DFT results

At the rSCAN level, InAlTe₂ (P6̄m2) (remark: doubtful: it includes the strain energy of another functional's geometry) shows a formation energy from the elements of -0.46 eV atom⁻¹.
At the WC level, Ba2ZnWO6 (Fm-3m) shows a formation energy from the elements of -2.52 eV atom⁻¹.
At the DFT-PBE level, KSrVO₄ (potassium strontium vanadate) (Pnma) shows a formation energy from the elements of -2.67 eV atom⁻¹.
According to DFT-PBE, InGaP2 (Amm2) has a formation energy from the elements of -0.32 eV atom⁻¹.